Simulation summary

| Formula | Method | Shortest nearest-neighbor distance across the interface [Å] | Dipole potential step across the interface [eV] |
|---|---|---|---|
| Ti3AlN(110) [Pm-3m] on a RbErS2(10-14) [R-3m] substrate | r²SCAN+rVV10 | 2.43 | 0.764 |
| I41/amd WB(001) on Fm-3m ZrO2(111) | r²SCAN+rVV10 | 2.07 | 0.0893 |